According to r2SCAN+rVV10, wurtzite ZnO with Li on 16.7% of the cation sites and Ga on 16.7% of the cation sites (stress-free, one quasi-random Zn32Li8Ga8O48 cell, lowest unconstrained path found for polarization reversal in 48 formula units) has a volume per cation at the transition state of 23.24 Å3, an axial ratio c/a at the transition state of 1.597 and a computed band gap E_g (at the transition state) of 1.14 eV.
According to r2SCAN+rVV10, vacancy-compensated La-doped Pca2₁ ZrO2, La on 6.25% of cation sites and vacancies on 1.56% of O sites ((111)-oriented film at -1% epitaxial strain, biaxial, one Zr30La2O63 special quasirandom structure, uniform switching through the Pbcm phase, oxygen ions passing through the cation planes) has a volume per cation at the transition state of 33.65 Å3 and a computed band gap E_g (at the transition state) of 3.78 eV.
According to r2SCAN+rVV10, polar orthorhombic (space group No. 29) HfO2 co-substituted with Al (3.12% of cation sites) and Y (3.12% of cation sites) plus compensating O-site vacancies (1.56% of O sites) (fully relaxed at zero stress, one Hf30AlYO63 special quasirandom structure, uniform switching path that exchanges the polar and spacer layers) (remark: another path to the same state is lower) has a volume per cation at the transition state of 35.26 Å3 and a computed band gap E_g (at the transition state) of 4.30 eV.
At the r2SCAN+rVV10 level, wurtzite AlN with 25% Fe on the cation sublattice (unstressed, disorder represented by a single Al36Fe12N48 quasirandom cell) (remark: an electronic state is unsure) shows an average volume per cation of 21.44 Å3, a ratio of the c to the a lattice parameter of 1.600, an average internal structural parameter u of 0.3819 and a total magnetic moment of the cell (spin only, ferromagnetic initialization) of 60 μB.